* LaTiAu2Ga in I-4m2: PET-MAD-S 1.6 (machine-learned potential) B_0 107 GPa
* LiAl2 in Fm-3m: GGA-PBEsol lowest zone-centre optic mode frequency (negative when imaginary) 204.1 cm⁻¹
* SnC in P3m1, +0.8% biaxial strain in the (0001) plane: PBEsol0 theoretical band gap E_g 2.17 eV
* Ga6P2AsSb3 in P3m1, +1.2% uniaxial strain along [0001]: r²SCAN lowest zone-centre optic mode frequency (negative when imaginary) 34.88 cm⁻¹
* SrPd2P2 in I4/mmm: GGA-PBEsol ρλ product along [001] 9.934 10⁻¹⁶ Ω m²
* TiIrPtAu in Pmmm: LAK (remark: doubtful: it includes the strain energy of another functional's geometry) ΔE_f -0.49 eV/atom
* Cu6InSb in P-6m2: r²SCAN ΔE_f 0.04 eV/atom
* ordered GaSn0.25Ge0.75Se in Cm: rVV10 V/N 26.5 Å³ per atom
* ordered CaS0.75Se0.25 in P4/mmm, at 0.5 GPa: r²SCAN lowest zone-centre optic mode frequency (negative when imaginary) 76.93 cm⁻¹, orientationally averaged electronic relative permittivity ε_r,∞ 4.729, long-wavelength refractive index n_∞ averaged over polarisation directions 2.175, birefringence Δn (n_e − n_o) -0.003
* BTe in R-3m: SG4 (remark: doubtful: it includes the strain energy of another functional's geometry) ΔE_f 0.20 eV/atom
* CdHgZn2S4 in Cm, at 6 GPa: HSE V/N 21.0 Å³ per atom
* BaCo2Si2 in I4/mmm: HSE ΔE_f -0.28 eV/atom
* ordered Cd0.25Zn0.75Se0.5Te0.5 in Cm, +1.2% biaxial strain in the (001) plane: revPBE0 theoretical E_g^dir 2.156 eV
* Ga4SbP3 in P-43m: r²SCAN ΔE_f -0.39 eV/atom
* In2SbTe in P4/mmm: TM electronic density of states near the Fermi level (within about 0.2 eV) 0.316 states/eV per atom, average v_F 10.04 10⁵ m/s, intraband plasma frequency ω_p (isotropic average) 5.925 eV, free-carrier plasma energy in the ab plane 5.938 eV, c-axis unscreened plasma energy 5.899 eV, (ρλ)_avg over directions 16.02 10⁻¹⁶ Ω m²
* InNbO4 in F-43m: SevenNet-0 (machine-learned potential) ΔE_f -2.08 eV/atom
* AsSb3Se4Te2 in R3m: LDA V/N 26.2 Å³ per atom
* HfSeH2 in R-3m: optB88-vdW lowest zone-centre optic mode frequency (negative when imaginary) 51.31 cm⁻¹
* rhombohedral LiNbO3 in R3c: WC lowest zone-centre optic mode frequency (negative when imaginary) 147.9 cm⁻¹
* Y2Ag3Pt3P2 in Fmm2: HSE ΔE_f -0.72 eV/atom
* ordered In0.5Al0.5Sb0.25As0.75 in Cm: SCAN+rVV10 V/N 26.7 Å³ per atom
* hexagonal Ni3N, +2.4% biaxial strain in the (10-10) plane, other dimensions held: BLYP electronic density of states near the Fermi level (within about 0.2 eV) 0.641 states/eV per atom
* ordered In0.25Ga0.25Al0.5N in Amm2: r²SCAN d_max from In to its first coordination shell 2.115 angstrom
* BaAu2O4 in I4_1/a: r²SCAN lowest zone-centre optic mode frequency (negative when imaginary) 87.75 cm⁻¹, orientationally averaged electronic relative permittivity ε_r,∞ 5.837, long-wavelength refractive index n_∞ averaged over polarisation directions 2.416
* TiRuAuSn in I-4m2: OFR2 electronic density of states near the Fermi level (within about 0.2 eV) 0.882 states/eV per atom, average v_F 2.322 10⁵ m/s
* Y2TeS in R-3m: GGA-PBEsol lowest zone-centre optic mode frequency (negative when imaginary) 125.8 cm⁻¹, phonon-induced electrical resistivity parallel to the basal plane at 300 K 36.07 micro-ohm cm, phonon-limited resistivity along the c axis at 300 K 156.4 micro-ohm cm, dimensionless electron–phonon coupling λ_el-ph 0.275, mean free path l_e of conduction electrons at 300 K 9.824 nm
* HfRu4Pt in F-43m: HSE electronic density of states near the Fermi level (within about 0.2 eV) 0.901 states/eV per atom
* TiAuIn in F-43m: evGW0@r2SCAN theoretical band gap E_g 0.55 eV
* Ba2TiPtO6 in Fm-3m: mBJ (remark: doubtful) effective mass of electrons 0.35 m_0
* RbBeP in P63/mmc, on the lattice of KBeP: HSE theoretical band gap E_g 1.67 eV
* ScInAl2N4 in R-3m: SOGGA B_0 227 GPa
* InAlAsSb in Pmm2, at 2 GPa: r²SCAN V/N 27.8 Å³ per atom